Crystal & Symmetry & Theory & Modulus of rigidity [GPa] & Young's modulus [GPa] \\
\hline
CoPd$_7$Ga$_4$ & Pm, monoclinic & r2SCAN & 53 & 143 \\
Ge2Sb2Po5 & P-3m1 & r²SCAN+D4 & 25 & 63 \\